Calculated properties

- monoclinic CsI₂ in C2/m: r²SCAN minimum first-shell distance around Cs 3.857 Å, largest Cs–ligand distance in the first coordination shell 4.284 Å
- monoclinic CsBiN in C2/m: r²SCAN minimum first-shell distance around Cs 3.294 Å, largest Cs–ligand distance in the first coordination shell 3.294 Å
- CsOsF6 in R-3, +3% uniaxial strain along [1-100], other dimensions held: HSE06 (remark: doubtful: two programs disagree under PBEsol) minimum first-shell distance around Cs 3.212 Å, largest Cs–ligand distance in the first coordination shell 3.394 Å
- monoclinic CsAuSe₃ in C2/c: PBEsol minimum first-shell distance around Cs 3.506 Å, largest Cs–ligand distance in the first coordination shell 3.817 Å